DFT results

Task: estimate the MACE-MPA-0 (machine-learned potential) result for Ca₂SbTaO₆ (space group I4/m, no. 87) (remark: without LO-TO splitting).
Answer: maximum zone-center phonon frequency (no LO-TO splitting) 771 cm^-1